Simulation summary

La6TeS12 (R-3) was studied in r2SCAN (remark: without LO-TO splitting), where its top zone-centre optical mode equals 304 cm^-1. Within vdW-DF-cx, CuAu-ordered CuAlSe2 (remark: without LO-TO splitting) is found to have a top zone-centre optical mode of 373 cm^-1. Within r2SCAN, ordered In0.25Ga0.75P0.75Sb0.25 (P3m1) (in the InGa3As3Sb lattice) (remark: without LO-TO splitting) is found to have a top zone-centre optical mode of 327 cm^-1. La2FeSn (R3m) was studied in PET-OMat-S (machine-learned potential) (remark: not the ground state; without LO-TO splitting), where its top zone-centre optical mode equals 197 cm^-1.